First-principles data

At the DFT-PBE level, Ni2Pt2GeSi3 (space group Pm) (+1.5% axial strain in the [100] direction) shows a density of electronic states g(E) within roughly 0.2 eV on either side of the Fermi level of 0.262 states/eV per atom, an E_strained − E_unstrained of 1.736 meV per atom and a tension-positive uniaxial stress of 2.648 GPa.